Simulation summary

Compound  Space group  Case  Functional  Formation enthalpy [eV]  experimental value
Rh  -  neutral rhodium vacancy, 27-atom cell, from the pure elements  SevenNet-l3i5 (machine-learned potential)  1.16  Rh (Fm-3m): vacancy formation energy 1.71 eV
Ga2Al2P3As  Pmm2  neutral Al vacancy, 32-atom cell, from the pure elements  MACE-MPA-0 (machine-learned potential)  3.31  -